Calculated properties

Q: What does non-spin-polarized r2SCAN+rVV10//rev-vdW-DF2 in VASP give for decomposition of adsorbed Al(CH$_{3}$)F$_{2}$ to adsorbed AlF$_{2}$ and adsorbed CH$_{3}$ on the Pt(111) surface (remark: the same calculation in rev-vdW-DF2 missed its lab check; these minima needn't be the lowest)?
A: The forward barrier from the local minimum just before the transition state is 0.104 eV and the reverse barrier from the local minimum just after the transition state is 0.460 eV.

Q: What does non-spin-polarized r2SCAN+rVV10//rev-vdW-DF2 in VASP give for the surface reaction CHCHCHCHCH(ads) → CHCHCH(ads) + C$_{2}$H$_{2}$(ads) on CoSi$_{2}$(110) (remark: the same calculation in rev-vdW-DF2 missed its lab check; these minima needn't be the lowest)?
A: The forward barrier from the local minimum just before the transition state is 0.607 eV and the reverse barrier from the local minimum just after the transition state is 1.090 eV.